Computed values

When a Zn atom (bonded to 4 O; 3.48 Å from the defect) at an O vacancy (charge 0; the missing O was bonded to 4 Zn; nearest metals Zn at 1.6 Å, Zn at 1.7 Å, Zn at 1.8 Å, Zn at 2.5 Å and In at 3.0 Å) in amorphous In-Zn-O with In:Zn = 1:5 is calculated with r2SCAN (remark: not checked against measurements; a learned potential made the glass; it may ionize in a larger cell; with the core hole its sign may differ), the initial-state chemical shift of the Zn 1s binding energy from its mean in the defect-free film is 0.09 eV and the Zn 1s binding energy shift without final-state effects, relative to the same atom in the absence of the defect is -0.04 eV.
When a Zn atom (bonded to 4 O and 1 H; to 4 O without the defect; 1.83 Å from the defect) at an O vacancy holding two H (charge 0; as two H on metals; the missing O was bonded to 3 In and 1 Zn; nearest metals In at 2.0 Å, Zn at 2.3 Å, In at 2.5 Å, In at 2.5 Å and Zn at 2.6 Å) in amorphous In-Ga-Zn oxide (In:Ga:Zn = 2:1:3) is calculated with r2SCAN (remark: not checked against measurements; a learned potential made the glass; with the core hole its sign may differ), the initial-state chemical shift of the Zn 1s binding energy from its mean in the defect-free film is -0.10 eV and the Zn 1s binding energy shift without final-state effects, relative to the same atom in the absence of the defect is 0.08 eV.